DFT results

Within DFT-r2SCAN, a neutral Al vacancy (VAl) (next to 9 Al and 3 Ti) in titanium trialuminide (TiAl3) in R-3m, no. 166 (supercell of 36 atoms) is found to have an electronic density of states near the Fermi level (within about 0.4 eV) of 0.560 states/eV per atom.

The (11-20) surface of InAlPSb in P3m1 (8.5 Å film) was studied in LAK, where its E_vac − E_CBM equals 3.59 eV.

A substitutional Ga impurity at the Sn site (GaSn) in Hf3Sn2S2Se8 in P-3m1, no. 164 (sublattice concentration 1/6) was studied in mBEEF (remark: doubtful: it includes the strain energy of another functional's geometry), where its ΔE_sub equals 0.82 eV.

the (11-20) In2Al2P3As surface in P3m1, no. 156 (4.0 Å thick film) was studied in DFT-r2SCAN, where its surface energy equals 0.61 J m-2.